Calculated properties

According to r²SCAN, As5 Hg4 P3 (space group P1) (remark: doubtful) has a static permittivity of 18.

At the PBEsol level, N3 Ta1 W2 (space group Cm) shows a longitudinal speed of sound in a polycrystal of 6.444 km/s, a transverse speed of sound in a polycrystal of 3.579 km/s and an elastic Debye temperature of 546.6 K.

At the PBEsol level, C4 Ti1 V2 W1 (space group Pmm2) shows a density of states within about 0.2 eV of the Fermi level of 0.642 states/eV per atom, a shear modulus (Hill average) of 107.8 GPa, a Young's modulus (Hill average) of 288.8 GPa, a Poisson's ratio (Hill average) of 0.340, a longitudinal speed of sound in a polycrystal of 7.380 km/s and a transverse speed of sound in a polycrystal of 3.635 km/s.

According to SevenNet-0 (machine-learned potential), F1 Ga1 Mo1 O4 (space group P4/nmm) (at 12 GPa) has a lowest optical phonon at the zone centre (negative if imaginary) of -145.3 cm⁻¹.